With ωB97M-V//ωB97X-D3(BJ), we obtain for gaseous GeMe3(NCO) (name: (isocyanato)trimethylgermane) an energy change of the cation on relaxation from the neutral geometry of -0.49 eV.
Calculations on gaseous ZrCl4(py) (name: tetrachloro(pyridine)zirconium) with ωB97M-V//ωB97X-D3(BJ) yield an energy change of the cation on relaxation from the neutral geometry of -0.92 eV and an energy change on structural relaxation of the anion after vertical electron attachment of -0.39 eV.
With ωB97M-V//ωB97X-D3(BJ), we obtain for gaseous ReOF (name: fluorooxorhenium) an energy change of the cation on relaxation from the neutral geometry of -0.06 eV and an energy change on structural relaxation of the anion after vertical electron attachment of -0.28 eV.
With ωB97M-V//ωB97X-D3(BJ), we obtain for gaseous GeCl3Br (name: bromotrichlorogermane) an energy change of the cation on relaxation from the neutral geometry of -0.57 eV and an energy change on structural relaxation of the anion after vertical electron attachment of -1.21 eV.
With ωB97M-V//ωB97X-D3(BJ), we obtain for gaseous Mo(Me-amd) (name: (N,N'-dimethylacetamidinato)molybdenum) an energy change of the cation on relaxation from the neutral geometry of -0.49 eV.
With ωB97M-V//ωB97X-D3(BJ), we obtain for gaseous GaCl3(OMe2) (name: trichloro(dimethyl ether)gallium) an energy change of the cation on relaxation from the neutral geometry of -0.90 eV.
With ωB97M-V//ωB97X-D3(BJ), we obtain for gaseous ZrF4(NHMe2) (name: (dimethylamine)tetrafluorozirconium) a change in cation energy upon optimization from the neutral structure to loosely bound fragments of -2.17 eV.
Calculations on gaseous SiH2(PH3) (name: dihydrido(phosphine)silicon) with ωB97M-V//ωB97X-D3(BJ) yield an energy change of the cation on relaxation from the neutral geometry of -0.64 eV.
Calculations on gaseous Si(nBu)F2 (name: butyldifluorosilicon) with ωB97M-V//ωB97X-D3(BJ) yield an energy change of the cation on relaxation from the neutral geometry of -1.51 eV and an energy change on structural relaxation of the anion after vertical electron attachment of -0.69 eV.
With ωB97M-V//ωB97X-D3(BJ), we obtain for gaseous AlMe(OMe)2 (name: dimethoxo(methyl)aluminium) an energy change of the cation on relaxation from the neutral geometry of -0.57 eV.
Calculations on gaseous MnCp (name: (cyclopentadienyl)manganese) with ωB97M-V//ωB97X-D3(BJ) yield an energy change of the cation on relaxation from the neutral geometry of -0.20 eV and an energy change on structural relaxation of the anion after vertical electron attachment of -0.15 eV.
With ωB97M-V//ωB97X-D3(BJ), we obtain for gaseous Ru(CO) (name: carbonylruthenium) an energy change of the cation on relaxation from the neutral geometry of -0.27 eV.
Calculations on gaseous OsH2 (name: osmium dihydride) with ωB97M-V//ωB97X-D3(BJ) yield an energy change of the cation on relaxation from the neutral geometry of -0.10 eV and an energy change on structural relaxation of the anion after vertical electron attachment of -0.60 eV.
Calculations on gaseous VO(OiPr) (name: isopropoxooxovanadium) with ωB97M-V//ωB97X-D3(BJ) yield an energy change of the cation on relaxation from the neutral geometry of -0.77 eV and an energy change on structural relaxation of the anion after vertical electron attachment of -0.15 eV.
Calculations on gaseous Co(allyl)(CO) (name: (allyl)(carbonyl)cobalt) with ωB97M-V//ωB97X-D3(BJ) (remark: spin-contaminated) yield an energy change of the cation on relaxation from the neutral geometry of -0.25 eV.
With ωB97M-V//ωB97X-D3(BJ), we obtain for gaseous VH (name: vanadium monohydride) an energy change of the cation on relaxation from the neutral geometry of -0.03 eV and an energy change on structural relaxation of the anion after vertical electron attachment of -0.01 eV.
Calculations on gaseous Ni(CO)4 (name: tetracarbonylnickel) with ωB97M-V//ωB97X-D3(BJ) yield an energy change of the cation on relaxation from the neutral geometry of -0.64 eV.
With ωB97M-V//ωB97X-D3(BJ), we obtain for gaseous NHF (name: fluorohydridonitrogen) (remark: a ground state's spin is unsure) an energy change of the cation on relaxation from the neutral geometry of -0.42 eV.
With ωB97M-V//ωB97X-D3(BJ), we obtain for gaseous GeMeF2 (name: difluoro(methyl)germanium) an energy change of the cation on relaxation from the neutral geometry of -1.20 eV and an energy change on structural relaxation of the anion after vertical electron attachment of -0.67 eV.
Calculations on gaseous BCl(OiPr) (name: chloro(isopropoxo)boron) with ωB97M-V//ωB97X-D3(BJ) yield an energy change of the cation on relaxation from the neutral geometry of -1.88 eV and an energy change of the anion on relaxation from the neutral geometry (anion consists of weakly bound fragments) of -0.81 eV.
Calculations on gaseous SiCl2Br (name: bromodichlorosilyl radical) with ωB97M-V//ωB97X-D3(BJ) yield an energy change of the cation on relaxation from the neutral geometry of -1.23 eV and an energy change on structural relaxation of the anion after vertical electron attachment of -1.01 eV.
With ωB97M-V//ωB97X-D3(BJ), we obtain for gaseous InMeF (name: fluoro(methyl)indium) an energy change of the cation on relaxation from the neutral geometry of -1.08 eV and an energy change on structural relaxation of the anion after vertical electron attachment of -0.29 eV.
Calculations on gaseous SiHEt (name: ethylhydridosilicon) with ωB97M-V//ωB97X-D3(BJ) yield an energy change of the cation on relaxation from the neutral geometry of -0.41 eV.
With ωB97M-V//ωB97X-D3(BJ), we obtain for gaseous ZrH3 (name: zirconium trihydride) an energy change of the cation on relaxation from the neutral geometry of -0.28 eV.
Calculations on gaseous Co(O)H2 (name: dihydridooxocobalt) with ωB97M-V//ωB97X-D3(BJ) (remark: a species has a lower, rearranged form; the neutral has a lower form) yield a positive-ion energy change on relaxing from the neutral's geometry (ion undergoes rearrangement) of -5.90 eV.
Calculations on gaseous MoBr2 (name: molybdenum dibromide) with ωB97M-V//ωB97X-D3(BJ) yield an energy change of the cation on relaxation from the neutral geometry of -0.18 eV and an energy change on structural relaxation of the anion after vertical electron attachment of -0.65 eV.
Calculations on gaseous Ti(OMe)4 (name: tetramethoxotitanium) with ωB97M-V//ωB97X-D3(BJ) yield an energy change of the cation on relaxation from the neutral geometry of -0.88 eV.
With ωB97M-V//ωB97X-D3(BJ), we obtain for gaseous IrFCl3 (name: trichlorofluoroiridium) (remark: spin-contaminated) an energy change of the cation on relaxation from the neutral geometry of -1.07 eV.
Calculations on gaseous Rh(CNMe) (name: (methyl isocyanide)rhodium) with ωB97M-V//ωB97X-D3(BJ) yield an energy change of the cation on relaxation from the neutral geometry of -0.16 eV and an energy change on structural relaxation of the anion after vertical electron attachment of -0.43 eV.
With ωB97M-V//ωB97X-D3(BJ), we obtain for gaseous MnI(CO)4 (name: tetracarbonyliodomanganese) (remark: a ground state's spin is unsure) an energy change of the cation on relaxation from the neutral geometry of -1.12 eV.
With ωB97M-V//ωB97X-D3(BJ), we obtain for gaseous Ni(OMe) (name: methoxonickel) an energy change of the cation on relaxation from the neutral geometry of -0.12 eV.
With ωB97M-V//ωB97X-D3(BJ), we obtain for gaseous Mo(CO)4(PF3) (name: tetracarbonyl(trifluorophosphine)molybdenum) an energy change of the cation on relaxation from the neutral geometry of -0.39 eV and an energy change on structural relaxation of the anion after vertical electron attachment of -0.24 eV.